DFT results

| Formula | Symmetry | System | Method | Remark | Result |
|---|---|---|---|---|---|
| lacunar spinel V4GaS8 | F-43m | +1.5% biaxial strain in the (001) plane, other dimensions held | PBEsol | - | density of states within about 0.4 eV of the Fermi level 0.653 states/eV per atom; energy relative to the unstrained cell 4.420 meV/atom; mean in-plane stress, positive in tension 2.872 GPa |
| monoclinic violet tungsten oxide | P2/m | +1.5% biaxial strain in the (001) plane | BLYP | - | density of states within about 0.4 eV of the Fermi level 0.190 states/eV per atom |
| trigonal Hf3SnSe3Te5 | P3m1 | at 3 GPa | r2SCAN+D3(BJ) | - | density of states within about 0.4 eV of the Fermi level 0.196 states/eV per atom |
| SnGeC4 | P-3m1 | - | MS1 | - | density of states within about 0.4 eV of the Fermi level 0.143 states/eV per atom |
| monoclinic CeAs5 | P2_1/m | at 3 GPa | HSE06 | - | density of states within about 0.4 eV of the Fermi level 0.176 states/eV per atom; largest spin moment on one atom 0.966 μB |
| monoclinic CoNi2Ag3Al6 | Pm | - | HSE06 | - | density of states within about 0.4 eV of the Fermi level 0.203 states/eV per atom; spin polarisation near the Fermi level -14.70 %; largest spin moment on one atom 1.528 μB |
| orthorhombic RhSn2 | Cmce | +2% uniaxial strain along [100] | r2SCAN+SOC | doubtful: the average over energy may be far from the value at the Fermi level itself, and can even change the other way | density of states within about 0.4 eV of the Fermi level 0.351 states/eV per atom |
| tetragonal MoWSi4 | P4/nmm | - | AM05 | - | density of states within about 0.4 eV of the Fermi level 0.112 states/eV per atom |
| TaV2Nb2Si10 | I4/mmm | at 7.5 GPa | MS2 | - | density of states within about 0.4 eV of the Fermi level 0.352 states/eV per atom |
| orthorhombic HfZrMo6N8 | Fmmm | - | r2SCAN | - | density of states within about 0.4 eV of the Fermi level 0.521 states/eV per atom |
| W3Cr3C2N4 | P3m1 | - | MS-B86bl | - | density of states within about 0.4 eV of the Fermi level 0.530 states/eV per atom; spin polarisation near the Fermi level 35.73 %; largest spin moment on one atom 2.862 μB |
| rhombohedral IrCoSi4 | R-3m | - | SCAN | - | density of states within about 0.4 eV of the Fermi level 0.325 states/eV per atom |
| Y6AsP4Bi | C2/m | +0.8% uniaxial strain along [001] | HSE06 | - | density of states within about 0.4 eV of the Fermi level 0.080 states/eV per atom |
| trigonal VWS3Se | P3m1 | - | HSE06+D3(BJ) | - | density of states within about 0.4 eV of the Fermi level 0.064 states/eV per atom; spin polarisation near the Fermi level 34.33 %; largest spin moment on one atom 1.130 μB |
| tetragonal Ru2ZnGa | I4/mmm | on the lattice of Fe2ZnGa | HSE06 | - | density of states within about 0.4 eV of the Fermi level 0.645 states/eV per atom |
| trigonal Ag2Cu4Au3Sn3 | P3m1 | - | MS-B86bl | - | density of states within about 0.4 eV of the Fermi level 0.243 states/eV per atom |
| trigonal Ba3La6CoNi2 | P-31m | - | PBEsol | - | density of states within about 0.4 eV of the Fermi level 1.171 states/eV per atom; shear modulus (Hill average) 8.20 GPa; Young's modulus (Hill average) 21.79 GPa; elastic constant C11 37.41 GPa; elastic constant C12 23.42 GPa; elastic constant C13 11.29 GPa |
| orthorhombic Mo3RuIrPt | Amm2 | at 8 GPa | PBEsol | - | density of states within about 0.4 eV of the Fermi level 0.754 states/eV per atom |
| C4N5Se3 | P-1 | -2% biaxial strain in the (001) plane | rVV10 | doubtful: the average over energy may be far from the value at the Fermi level itself, and can even change the other way | density of states within about 0.4 eV of the Fermi level 0.181 states/eV per atom |
| tetragonal HfZrTi2As2 | I4mm | - | vdW-DF-cx | - | density of states within about 0.4 eV of the Fermi level 0.598 states/eV per atom |
| orthorhombic Mg3HfTi2Ag6 | Cmmm | +2% uniaxial strain along [100], other dimensions held | HISS | - | density of states within about 0.4 eV of the Fermi level 0.387 states/eV per atom; spin polarisation near the Fermi level 2.56 %; largest spin moment on one atom 1.357 μB |
| tetragonal Zr4NO | I4_1md | - | PBEsol | - | density of states within about 0.4 eV of the Fermi level 0.492 states/eV per atom |
| tetragonal Ti4Mn3Fe | I4/mmm | +0.8% uniaxial strain along [001] | PBEsol | - | density of states within about 0.4 eV of the Fermi level 1.064 states/eV per atom; energy relative to the unstrained cell 0.817 meV/atom; uniaxial stress, positive in tension 2.517 GPa |
| orthorhombic Hg5SnSe4Te2 | Pmm2 | - | BLYP | - | density of states within about 0.4 eV of the Fermi level 0.429 states/eV per atom |